| Crystal | Symmetry | Method | Result |
|---|---|---|---|
| UNpN4 | R-3m | DFT (r2SCAN) | theoretical whole band gap of the insulating spin 0.93 eV |
| Cu$_{2}$Ni$_{2}$Sr$_{3}$Sb$_{4}$ | P$\bar{3}$m1 | r2SCAN+rVV10 | density 6.11 g/cm³ |